First-principles data

the association complex formed by TiH2F2 and BH3 in the gas phase before they exchange ligands to yield TiH3F and BH2F (singlet) was studied in PBE0-D3(BJ)//ωB97X-D3(BJ) (remark: not checked against measurements), where its ΔH_298 with respect to the isolated reactants equals -223.1 kJ mol⁻¹. Within B3LYP-D4/C-PCM with no outer waters, the aqueous [Mn(C3H2O4)2(H2O)2]²⁻ ion (octahedral, sextet, ligand bound by 4 carboxyl O; ligand, in any protonation state: malonate) is found to have a minimum Mn–O_carboxyl bond distance of 2.145 Å, a Mn–O(ligand carboxyl) bond length (max.) of 2.155 Å, a distance from Mn to the nearest coordinated water oxygen of 2.302 Å and a longest Mn–O(aqua) distance of 2.311 Å. The reaction O-GeF3* + H2O → O-GeF2(OH)* + HF (co-reactant's ligand exchange; following O-H* + GeF4 → O-GeF3* + HF; the grafted Ge is bonded to one O of the surface) on α-cristobalite SiO2(101) with a single-silanol surface concentration of 4.9 × 10¹⁴ cm⁻² (1.63 nm² cell) was studied in r2SCAN+rVV10 (remark: charges from the smooth valence density), where its QTAIM charge on the reacting Ge atom at the transition state equals 2.65 e and its QTAIM charge on the reacting F atom at the transition state equals -0.76 e. A Ga atom (neighbours O at 1.86, 1.89 and 1.91 Å; H at 2.09 Å; nearest metal Zn at 3.07 Å; 2.09 Å from the defect) with the most spin in its sphere at an O vacancy holding one H (charge 0; as H on metal; the missing O was bonded to 2 Ga and 2 Zn; nearest metals Ga at 1.8 Å, Ga at 2.1 Å, Zn at 2.5 Å, Zn at 2.9 Å and Zn at 2.9 Å) in amorphous In-Ga-Zn oxide (In:Ga:Zn = 1:3:6) was studied in r2SCAN (remark: not checked against measurements; a learned potential made the glass; this method's Ga and In couplings were 30 to 70% too small in two measured radicals; the isotropic part lacks core polarization; this form is never the stable one in HSE06), where its Fermi contact term of the ⁶⁹Ga nucleus equals 1480 MHz, its ⁶⁹Ga principal hyperfine coupling (smallest in magnitude) equals 1427 MHz, its principal ⁶⁹Ga hyperfine coupling constant of intermediate magnitude equals 1429 MHz and its largest-magnitude principal value of the ⁶⁹Ga hyperfine tensor equals 1585 MHz. Within ωB97X-D3(BJ), the product complex for the gas-phase protonolysis reaction WH3Br2 + H2 → WH4Br + HBr (doublet) is found to have a distance between the W and Br atoms whose bond is broken in the reaction of 2.72 Å, a W-Br Mayer bond order (bond broken by the reaction) of 0.44, a length of the hydrogen–hydrogen bond that breaks during the reaction of 3.76 Å, a Mayer bond order of the H-H bond cleaved in the reaction of 0.00, a tungsten–hydrogen distance for the bond that the reaction forms of 1.71 Å and a Mayer bond order (MBO) of the W–H bond created during the reaction of 0.94. a Si DB (N_3 back-bonds) with added S, Si3N4 on polar GaN, near-interface (1.0 Å into the amorphous Si3N4 from interface 2, the N face, (000-1), of GaN against Si3N4) was studied in HISS (remark: one site in one model; the site was built around H, so may be tight; a lower structure may be missing; the passivant also bonds to other atoms; its rebonding leaves an atom further out short of a bond; not checked against measurements), where its passivation reaction energy (negative if exothermic) exchanging atoms with orthorhombic S8 (Fermi level at mid-gap of GaN) equals -0.06 eV and its passivation reaction energy (negative if exothermic) from H2S, releasing H2 (Fermi level at mid-gap of GaN) equals 0.43 eV. Within r2SCAN+rVV10, Ti(N(CH3)2)4 on a clean Cu(100) slab (coverage 0.99 per nm², intact) (remark: this method missed its lab check) is found to have an adsorption energy, negative when adsorption is favourable of -1.84 eV. Within r2SCAN, an O atom (bonded to 1 In and 2 Ga; 2.76 Å from the defect) at an O vacancy (charge 0; the missing O was bonded to 3 Ga; nearest metals Ga at 1.4 Å, Ga at 1.7 Å, Ga at 2.4 Å, Ga at 3.5 Å and In at 3.6 Å) in amorphous In-Ga-Zn oxide (In:Ga:Zn = 1:4:1) (remark: not checked against measurements; a learned potential made the glass; with the core hole its sign may differ) is found to have an O 1s binding energy shift in the initial-state approximation, relative to the O mean in the pristine film of 0.19 eV and an O 1s binding energy shift in the initial-state approximation, relative to the same atom without the defect of -0.05 eV. Within HSE06, an added F atom (bonded to 1 Si at 1.65 Å; 0.6 Å into the Si from the interface) at an N vacancy with added 2 F (charge +1; 0.2 Å into the Si from the interface) in a stack of Si3N4/Si(001) stack (remark: one small model of the interface) is found to have an IAO atomic charge of fluorine in the electronic ground state of -0.54 e. Within r2SCAN, interstitial H near the interface of amorphous Al2O3 on bixbyite In2O3(001) (7.3 Å into the bixbyite In2O3 from interface 1, bonded to 1 O at charge +1, bonded to 2 In at charge -1) (remark: one site in one model; its depth differs with its charge; the same calculation in HSE06 missed its lab check) is found to have an effective U for charge state 0 of -2.79 eV. Within PBEsol, the band of the O-H stretch of weakly hydrogen-bonded OH bonded to Ga (one mode per cell) at the reacting site after the step O-H* + SiMe3(NMe2) → O-SiMe3* + HNMe2 on (OH + H)/GaAs(110) at full coverage (one OH atop each surface Ga, one H atop each surface As) (1.4 nm² cell) (remark: the product may have lower forms) is found to have a band position (harmonic approximation) of 3637 cm-1. Within r2SCAN on HSE06 geometries, a pair made of Li incorporated on the Ga sublattice and Fe incorporated on the Ga sublattice in monoclinic Ga2O3 (charge -2, spin 5/2, on the Ga site with 6 O at a mean 2.00 Å and the Ga site with 6 O at a mean 2.00 Å, about C1 symmetry) is found to have a summed spin population Σρ(Fe) of 4.17 electrons, a summed spin population Σρ(Ga) of 0.05 electrons, a summed spin population Σρ(Li) of 0.00 electrons and a summed spin population Σρ(O) of 0.78 electrons.